Calculated properties

* NH3 adsorbed on Ir(211) precovered with 1.6 acac per nm², 1.82 nm² cell, acac: acetylacetonate: rev-vdW-DF2 (remark: the layer rearranges into a lower form than its reference; the search may have missed a lower arrangement of the layer) shortest N–Ir bond length between adsorbate and surface 2.15 Å, longest intra-adsorbate N-H bond length 1.03 Å